Computed values

K2CdGeSe4 (space group I-42m), (100) face, 7.9 Å film by GGA-PBEsol => ionization energy 5.78 eV
SrMoW5S8 (space group P1) by MACE-MPA-0 (machine-learned potential) => mean atomic volume 18.9 Å³/atom
ordered In0.5Ga0.5P0.75As0.25 (space group Cm), (010) face, 10.1 Å film by HISS => ionization energy 5.89 eV
Ta2PdSe6 (space group C2/m), P replacing Se (P_Se) (site 2 of 3), 1 in 18 by r2SCAN+D3(BJ) => density of states within about 0.4 eV of the Fermi energy 0.217 states/eV per atom
rock-salt BaTe (space group Fm-3m) by r2SCAN+rVV10 => computed band gap 1.91 eV
linzhiite (FeSi2), Re replacing Si (Re_Si), 1 in 16 by PBEsol+DMFT => long-time d-shell moment in the paramagnet (maximum over sites) 0.222 Bohr magnetons, max. instantaneous d moment 1.603 Bohr magnetons
ordered TiMo0.5W0.5Ge2Si2 (space group C222) by HISS => mean atomic volume 14.3 Å³/atom
CaIrGaAl (space group R3m), (11-20) face, 12.8 Å film by HSE (remark: doubtful: it includes the strain energy of another functional's geometry) => surface energy σ 1.31 J m-2
Cd2OS (space group I-42d) by GGA-PBEsol => C44 28.20 GPa, Poisson's ratio (Voigt–Reuss–Hill average) 0.405, vL (polycrystal) 4.257 km s⁻¹, aggregate shear-wave velocity VS 1.702 km s⁻¹, Debye temperature from elastic wave velocities 211.2 K
MgIn2Se4 (space group I-42m), (101) face, 5.2 Å film by r²SCAN => electron affinity χ 4.69 eV
ZrCrGe (space group P-62m), (10-10) surface, 5.8 Å film by GGA-PBEsol => density of states within about 0.2 eV of the Fermi energy 0.928 states/eV per atom, spin polarization near the Fermi level -15.07 %, largest on-site spin moment 2.597 Bohr magnetons
SrRuSi2 (space group P21/m) by r²SCAN => density of states within about 0.2 eV of the Fermi energy 0.399 states/eV per atom
ordered Mg0.4Hg0.6Te0.6S0.2Se0.2 (space group C2221) by HSE => excess enthalpy over a mechanical mixture of I-4m2 Mg2Hg3S4Se and I-4m2 Mg2Hg3Te4Se 42.49 meV atom⁻¹
Zr3TaC2N2 (space group R-3m), (11-20) face, 6.4 Å film by r2SCAN+SOC (remark: doubtful) => density of states within about 0.2 eV of the Fermi energy 0.429 states/eV per atom
hcp Er by HISS => net magnetic moment μ 2.18 Bohr magnetons per atom [lab value: saturation moment per atom 9.1 μB]
Ti4GeN3 (space group P63/mmc), Sn replacing Ge (Sn_Ge), 25% Sn by HSE => density of states within about 0.4 eV of the Fermi energy 0.369 states/eV per atom
MgHg3Se2Te2 (space group Pmm2), Ga substituting for Hg (next to 2 Se and 2 Te), 1 in 12 by r²SCAN => ΔE_sub -0.19 eV
BaLa2Zn3 (space group P4/mmm), (110) face, 5.3 Å film by GGA-PBEsol (remark: doubtful) => density of states within about 0.2 eV of the Fermi energy 1.417 states/eV per atom
MnCoPd3Ni3 (space group P4mm), Li substituting for Ni (next to 2 Co, 2 Mn, 6 Ni and 2 Pd), 1 in 12 by r2SCAN+rVV10 => density of states within about 0.4 eV of the Fermi energy 0.699 states/eV per atom, spin polarization near the Fermi level -54.14 %, M_tot per cell 34.85 Bohr magnetons, largest on-site spin moment 3.879 Bohr magnetons
Cs2SiH6 (space group P-3m1), (11-20) face, 5.7 Å film by GGA-PBEsol => computed band gap 1.63 eV
Mg5Rh6Bi (space group Cmmm), (010) face, 6.6 Å film by PET-OMAD-S (machine-learned potential) => surface energy σ 1.72 J m-2
Zr2N2O (space group Immm), vanadium replacing Zr, under +3% of biaxial strain in the (100) plane (on the ordered crystal's own axes), 25% V by PBEsol+SOC => M_tot per cell 1 Bohr magnetons, largest on-site spin moment 0.899 Bohr magnetons, largest orbital moment magnitude on any atom 0.022 Bohr magnetons
delafossite CuGaO2 (space group R-3m), Rh substituting for Cu, 7.69% Rh by ωB97X => computed energy gap between occupied and unoccupied states 6.357 eV
Co3PtNi2 (space group I41/amd), (001) surface, 21.0 Å film by SOGGA (remark: doubtful: it includes the strain energy of another functional's geometry) => surface energy σ 2.99 J m-2